First-principles data

According to RPBE//r²SCAN+rVV10, the reaction Hf-N-H* + SiH2I2 → Hf-N-SiH2I* + HI (next cycle's ligand exchange; following N-H* + HfCl4 → N-HfCl3* + HCl and then N-HfCl3* + NH3 → N-HfCl2(NH2)* + HCl and then N-HfCl2(NH2)* + NH3 → N-HfCl(NH2)2* + HCl and then N-HfCl(NH2)2* + NH3 → N-Hf(NH2)3* + HCl; the grafted Hf is bonded to one N and two NH2 of the surface) on (0001) surface of β-Si3N4 covered by 6.0 NH2 and 6.0 NH per nm² (slab model with a 1.50 nm² lateral cell) (remark: r2SCAN+rVV10 missed its lab check on barriers; a higher saddle may lie on the way) has an activation barrier (from the adsorbed state) of 1.15 eV, a transition-state energy (relative to the separated reactants) of 0.47 eV, a reverse barrier (from the adsorbed products) of 1.66 eV and an overall barrier (largest rise from any state to a later one, desorption included) of 1.35 eV.
According to r2SCAN meta-GGA, a Zn atom (bonded to 4 O; to 5 O without the defect; 3.34 Å from the defect) at interstitial H (charge +1; as a hydroxyl; nearest metals In at 2.6 Å, In at 2.6 Å, In at 3.0 Å, Ga at 3.0 Å and Zn at 3.3 Å) in low-density amorphous InGaZnO4 (4.75 g/cm³) (remark: not checked against measurements; a learned potential made the glass; without the cell's charged background, about 0.2 eV higher per unit of positive charge; with the core hole its sign may differ) has an initial-state Zn 1s binding-energy shift (relative to its element's mean in the defect-free film) of -0.08 eV and an initial-state Zn 1s binding-energy shift (relative to the same atom without the defect) of 0.35 eV.
According to rev-vdW-DF2, a stack of two oppositely oriented ZrSe2 monolayers in the AbC CbA arrangement (biaxial strain ε = +2%, site order: bottom to top, uppercase = anion) (remark: not checked against measurements; sensitive to the choice of valence shells) has an energy relative to AbC AcB stacking of 69.09 meV per unit cell and an interlayer spacing between the facing atomic planes of 3.579 Å.
At the DD-RSH-CAM level, a B substitutional on O (B_{O}) in argutite (germanium(IV) oxide) (remark: the host's gap may be too wide) shows a transition level above valence band (+1/-1) of 4.43 eV and a transition level below conduction band (+1/-1) of 0.80 eV.
According to DFT (PBEsol), the polar Pca2₁ phase of HfO2 with 6.25 cat.% Si ((001) epitaxial film, biaxial strain of -2%, alloy modelled by one Hf30Si2O64 SQS, spatially uniform switching where the spacer layers turn polar and the polar layers turn into spacers) (remark: the same calculation in r2SCAN+rVV10 missed its lab check; real films switch at far lower fields) has an intrinsic coercive field from the path's steepest slope (forward) of 11.8 MV/cm and an intrinsic coercive field from the path's steepest slope (backward) of 12.1 MV/cm.
At the r²SCAN ΔSCF on r²SCAN+rVV10 geometries level, a surface O atom (bonded to 3 Zr, and to B of the adsorbate; 0.8 Å below the adsorbate-free surface's top heavy atom) beside reacted B2H6 (rearranged) on hydroxylated monoclinic ZrO2(-111), with 4.5 bridging OH per nm² (coverage 0.75 per nm²) (remark: its lab check passed, but had no case like this; other products may be lower) shows a core-level O 1s binding energy (from the vacuum level of the adsorbate-free surface, calibrated to one measured line) of 535.98 eV, a core-level O 1s binding-energy shift (relative to the substrate's own line) of 1.32 eV, an initial-state part of the O 1s shift (relative to the substrate's own line) of 0.81 eV and a final-state (screening) part of the O 1s shift (relative to the substrate's own line) of 0.51 eV.
At the HSE06 on r²SCAN geometries level, an O atom (neighbours Ga at 1.96 Å (which has 5 O), In at 2.18 Å (6 O), Zn at 2.29 Å (5 O); H at 0.990 Å; 0.99 Å from the defect) at an O vacancy holding two H (charge +1; as one H on metal and a hydroxyl; the missing O was bonded to 2 Ga and 2 Zn; nearest metals Zn at 1.7 Å, Ga at 1.9 Å, Ga at 2.3 Å, Zn at 2.5 Å and Ga at 3.4 Å) in amorphous mixed oxide of indium, gallium and zinc in the atomic proportions 1:3:2 (remark: not checked against measurements; a learned potential made the glass; it may ionize in a larger cell; this form is never the stable one in HSE06) shows an isotropic ¹⁷O hyperfine coupling of -66.9 MHz, a principal ¹⁷O hyperfine value (smallest in size) of -52.5 MHz, a principal ¹⁷O hyperfine value (middle in size) of -52.9 MHz and a principal ¹⁷O hyperfine value (largest in size) of -95.2 MHz.
At the r²SCAN+rVV10 level, Ge(111), with one Cl on each top Ge atom (remark: a thin slab's edges, which may be those of its other face) shows a valence band maximum relative to the vacuum level of -6.13 eV and a conduction band minimum relative to the vacuum level of -5.42 eV.